Calculated properties

With r2SCAN+rVV10, we obtain for K3Tb3ThSe8 in R-3m an energy of formation of -2.03 eV/atom.

Calculations on Ba4La2Cu6O13 in #69 with r2SCAN+U yield an energy above hull of 0.0 meV/atom and a density of 6.39 g/cm³.

Calculations on Fe5Rh4Ir in #123 with r2SCAN yield a states at the Fermi level per eV per atom of its element (Fe 3d) of 1.29, a states at the Fermi level per eV per atom of its element (Rh 4d) of 0.27 and a states at the Fermi level per eV per atom of its element (Ir 5d) of 0.23.

Calculations on PtGeS in P213 with r2SCAN yield an electron density of states mass of 5.7 m_e, an effective density of conduction states at 300 K of 3.4e+20 per cm³, a distance to the next conduction band of 0.00 eV, a hole mass of 0.37 m_e, a hole density of states mass of 2.1 m_e and an effective density of valence states at 300 K of 7.5e+19 per cm³.

Calculations on Co4Ni3Pd in C2/m with r2SCAN yield a volume of 11.3 Å³/atom.

With r2SCAN, we obtain for GdPtP in #187 an absorption of a small sphere in water (400 to 700 nm) of 15 μm²/μm³ and an absorption of a small sphere in water (700 to 1350 nm) of 5.6 μm²/μm³.

With r2SCAN, we obtain for CuAuGe in #129 an electrons per atom (filled shells, Ge 4p) of 3.0 and a band centre from the Fermi level (filled shells, Ge 4p) of -3.86 eV.

Calculations on K3SmDy2S6 in #12 with r2SCAN+rVV10 yield a mean Bader basin volume (K) of 20.7 Å³, a mean Bader basin volume (Sm) of 17.7 Å³, a mean Bader basin volume (Dy) of 15.8 Å³ and a mean Bader basin volume (S) of 33.0 Å³.